Computed values

Crystal & Functional & Remark & Schottky barrier Φ_n [eV] & Schottky barrier Φ_p [eV] \\
\hline
P63/mmc PtSb(10-11) on Fm-3m MgO(100), fit 2 & r2SCAN+rVV10 with HSE06 band edges & this method failed a lab check: a barrier's change between two metals on one substrate & 4.01 & 2.68 \\